DFT results

r2SCAN+SOC run on YAsTe in P4/nmm, no. 129, V_Te⁰ center, 48-atom host supercell finished: density of states within about 0.4 eV of the Fermi level = 0.222 states/eV per atom
HISS run on SrSn2Te3 in C2/m finished: calculated widest gap near the Fermi level = 1.279 eV, calculated gap between filled and empty levels = 1.279 eV
vdW-DF-C09 run on LaHfNbN3 in P21/m finished: density of states within about 0.4 eV of the Fermi level = 0.333 states/eV per atom
PBEsol run on Fe6Co in I4/mmm, no. 139 finished: elastic constant C13 = 169.1 GPa, elastic constant C33 = 314.5 GPa, elastic constant C44 = 124.0 GPa, largest spin moment on one atom = 2.589 μB, Poisson's ratio (Hill average) = 0.300, longitudinal speed of sound in a polycrystal = 6.405 km/s
r2SCAN run on SnGeS2Se2 in P21/m, no. 11, atomically thin sheet, thickness of 4 layers (remark: doubtful) finished: electron effective mass = 0.32 m_e
r2SCAN+rVV10+SOC run on Nb2Ni9Cu in P4/mmm, V substituting for Nb, 1 in 8 (remark: doubtful: it includes the strain energy of another functional's geometry) finished: substitution energy = 0.25 eV
PBEsol run on Nb2MoCo in Fm-3m, Ti substituting for Nb, 1 in 16 finished: substitution energy = -0.59 eV
r2SCAN run on (11-20)-oriented Cr2HfVN4 surface in R3m, no. 160, film thickness 7.6 Å (remark: doubtful) finished: density of states within about 0.2 eV of the Fermi level = 0.327 states/eV per atom, spin polarisation near the Fermi level = 30.85 %, largest spin moment on one atom = 3.117 μB
HSE06 run on SrScP in P4/nmm, no. 129 finished: density of states within about 0.4 eV of the Fermi level = 0.570 states/eV per atom
PBEsol run on InTeS2 in R-3m, (11-20) surface, 7.5 Å film finished: surface energy = 0.35 J/m2
HSE12s run on (1 1 0)-oriented CaP3 surface in C2/m, no. 12, film thickness 10.6 Å finished: work function = 4.17 eV
PBEsol run on ZnRhF6 in R-3, no. 148, Mo_Rh center, on 1 of 4 sublattice sites finished: density of states within about 0.4 eV of the Fermi level = 0.631 states/eV per atom, spin polarisation near the Fermi level = -48.36 %, net spin moment of the cell = 1 μB, largest spin moment on one atom = 0.514 μB